Computed values

Formula	Symmetry	Theory	Result	experiment
calcite-type MgCO3	-	r²SCAN, on the structure from HSE06, of the electrons alone, at long wavelengths	n (r²SCAN) 1.627; optical birefringence from the r2SCAN functional 0.173	refractive index 1.65 (magnesite, at 589 nm, mean of the principal indices), size of the birefringence 0.208 (magnesite, single crystal)
cubic NbBaO3	-	PBEsol	intrinsic resistivity at 300 K 8.5 uOhm cm	-
AlLaSi	I41md	r2SCAN	min. plasma freq. over all directions 1.32 eV; largest principal plasma frequency 1.48 eV; rms Fermi velocity 4.31 10⁵ m/s; resistivity–mean free path product 112.0 10⁻¹⁶ Ω m²; product of bulk resistivity and mean free path along the most favourable axis 105.7 10⁻¹⁶ Ω m²; resistivity times electron mean free path along the axis where the product is largest 127.4 10⁻¹⁶ Ω m²	-
YBF	Cmcm	r²SCAN+rVV10	ρ 5.02 g/cc; formation energy with respect to competing phases 66 meV per atom; E_coh 6.12 eV/atom; electronic density of states at the Fermi level N(EF) 0.28 per eV per atom	-
Ba2AgGa	Amm2	r2SCAN	net magnetization 0.00 μB/atom	-
BaMgC2O6	R-3	PBEsol	net magnetization 0.00 μB/atom	-
CdPb2TeO6	R-3	HSE06	net magnetization 0.00 μB/atom	-
BiPdCe	F-43m	r²SCAN+rVV10	enthalpy of formation -1.00 eV/atom	-